DFT results

According to PBEsol, Ag2 Au1 Pd1 in Pmm2 (-3% (001) biaxial strain) (remark: doubtful) has an energy relative to the unstrained cell of 21.86 meV/atom.

According to GFN1-xTB (tight binding), a sheet of WMoS2Se2 (+0.75% biaxial strain in its plane) has an energy relative to the unstrained cell of 1.231 meV/atom and a mean in-plane stress, positive in tension of 0.833 N/m.

At the PBEsol level, Cr1 N2 Nb1 in P4/mmm (ε_[100] = +1.5%, uniaxial) (remark: doubtful) shows an energy relative to the unstrained cell of 2.596 meV/atom.

According to r2SCAN+D3(BJ)-ATM, w-boron nitride in P63mc (+1.6% equibiaxial strain in (10-10), other strain components zero) has an energy relative to the unstrained cell of 9.834 meV/atom and a mean in-plane stress, positive in tension of 16.19 GPa.

According to PBE, N2 Sr2 Zn1 in I4/mmm (+2% equibiaxial strain in (001), other strain components zero) has an energy relative to the unstrained cell of 6.933 meV/atom and a mean in-plane stress, positive in tension of 2.680 GPa.

According to MACE-MPA-0 (machine-learned potential), Cu2 F5 Li1 in Cmcm (ε_[001] = +1.2%, uniaxial) has an energy relative to the unstrained cell of 0.429 meV/atom and a uniaxial stress, positive in tension of 0.888 GPa.

At the EAM (force field) level, Co1 Ni3 Pt2 in Cm (+2.4% (100) biaxial strain) shows an energy relative to the unstrained cell of 5.793 meV/atom and a mean in-plane stress, positive in tension of 2.974 GPa.

According to r2SCAN, In2GaSb3 in Imm2 (+1.6% uniaxial strain along [010]) has an energy relative to the unstrained cell of 1.512 meV/atom and a uniaxial stress, positive in tension of 1.072 GPa.

According to MACE-MPA-0+D3(BJ) (machine-learned potential), WMo2S6 in Cm (-1.5% uniaxial strain along [010]) has an energy relative to the unstrained cell of 3.567 meV/atom and a uniaxial stress, positive in tension of -4.366 GPa.

According to PET-OMat-S (machine-learned potential), RuCoNiSi6 in Imm2 (+3% shear strain between [100] and [001]) has an energy relative to the unstrained cell of 1.347 meV/atom and a shear stress of 1.048 GPa.

According to SevenNet-0 (machine-learned potential), Hf2TiVO8 in P2/m (+4.5% shear strain between [001] and [010]) has an energy relative to the unstrained cell of 5.811 meV/atom and a shear stress of 3.588 GPa.

According to GFN1-xTB (tight binding), ordered WS1.5Se0.5 in P3m1 (-1.2% (0001) biaxial strain) has an energy relative to the unstrained cell of 3.715 meV/atom and a mean in-plane stress, positive in tension of -2.904 GPa.

At the LDA level, C2 Co6 Ge1 Zn1 in P4/mmm (+1.6% (001) biaxial strain) shows an energy relative to the unstrained cell of 8.181 meV/atom and a mean in-plane stress, positive in tension of 8.217 GPa.

At the EAM (force field) level, Co4 Fe7 Ni3 in Pm (under +2.25% shear between [001] and [010]) shows an energy relative to the unstrained cell of 1.715 meV/atom and a shear stress of 2.156 GPa.

At the PBE+D3(BJ) level, Mo1 S8 V2 W1 in Pmm2 (+1.5% (010) biaxial strain) shows an energy relative to the unstrained cell of 5.412 meV/atom and a mean in-plane stress, positive in tension of 3.485 GPa.

At the rev-vdW-DF2 level, 2H-lead iodide (-3% (0001) biaxial strain) shows an energy relative to the unstrained cell of 6.686 meV/atom and a mean in-plane stress, positive in tension of -0.873 GPa.

According to PBEsol, Hf2 Nb1 O8 Zr1 in Pmm2 (+1.6% (001) biaxial strain) has an energy relative to the unstrained cell of 9.744 meV/atom and a mean in-plane stress, positive in tension of 9.181 GPa.

At the PET-MAD-S 1.6+D3(BJ) (machine-learned potential) level, Ga4 In1 N6 Y1 in Cm (+2.4% (010) biaxial strain) shows an energy relative to the unstrained cell of 13.09 meV/atom and a mean in-plane stress, positive in tension of 6.783 GPa.

At the MACE-MPA-0 (machine-learned potential) level, Ni6InAs in P4/mmm (+2.4% biaxial strain in the (100) plane) shows an energy relative to the unstrained cell of 7.920 meV/atom and a mean in-plane stress, positive in tension of 3.897 GPa.

According to PBEsol, As2 Ga2 In1 Sb1 in Imm2 (+1% (001) biaxial strain) has an energy relative to the unstrained cell of 1.394 meV/atom and a mean in-plane stress, positive in tension of 0.842 GPa.

According to PW91, orthorhombic calcium hafnate in Pnma (+1.5% (100) biaxial strain) (remark: doubtful: it includes the strain energy of another functional's geometry) has an energy relative to the unstrained cell of -10.56 meV/atom.

According to MACE-MPA-0 (machine-learned potential), Co3 Ge1 Si2 Ti3 in P-62m (ε_[1-100] = +1%, uniaxial) has an energy relative to the unstrained cell of 0.642 meV/atom and a uniaxial stress, positive in tension of 1.538 GPa.

According to r2SCAN, NbMoN2 in Imm2 (-1.5% biaxial strain in the (001) plane) (remark: doubtful) has an energy relative to the unstrained cell of 12.07 meV/atom.

At the WC level, ordered Sn0.25Si0.75 in P3m1 (ε_[11-20] = +1.6%, uniaxial) (remark: doubtful: it includes the strain energy of another functional's geometry) shows an energy relative to the unstrained cell of 0.550 meV/atom.

At the MACE-MPA-0 (machine-learned potential) level, ordered Mg0.5Zn0.5O in R-3m (ε_[0001] = +1%, uniaxial) shows an energy relative to the unstrained cell of 0.804 meV/atom and a uniaxial stress, positive in tension of 2.596 GPa.

At the LDA level, Al1 B1 N2 in Cm (+1.6% (100) biaxial strain) shows an energy relative to the unstrained cell of 7.915 meV/atom and a mean in-plane stress, positive in tension of 9.066 GPa.

According to PBEsol, Mg3 Se1 Te2 in Imm2 (+0.75% (010) biaxial strain) has an energy relative to the unstrained cell of 0.643 meV/atom and a mean in-plane stress, positive in tension of 0.464 GPa.

According to PBE, hexagonal cesium cadmium bromide (ε_[11-20] = -1%, uniaxial) has an energy relative to the unstrained cell of 0.192 meV/atom and a uniaxial stress, positive in tension of -0.164 GPa.

At the PET-OMAD-S (machine-learned potential) level, ZrTiO4 in I-4m2 (+2.4% uniaxial strain along [110]) shows an energy relative to the unstrained cell of 2.944 meV/atom and a uniaxial stress, positive in tension of 3.127 GPa.

At the LDA level, SnGeF8 in C2/m (+1% uniaxial strain along [010]) shows an energy relative to the unstrained cell of 1.054 meV/atom and a uniaxial stress, positive in tension of 2.912 GPa.

At the PET-MAD-S 1.6 (machine-learned potential) level, ordered Ge0.5Si2.5N4 in Pm (-1.2% (100) biaxial strain) shows an energy relative to the unstrained cell of 4.332 meV/atom and a mean in-plane stress, positive in tension of -5.545 GPa.

According to r2SCAN, ZrTi3Si4 in P21/m (+2.25% uniaxial strain along [010], other dimensions held) has an energy relative to the unstrained cell of 6.040 meV/atom and a uniaxial stress, positive in tension of 5.782 GPa.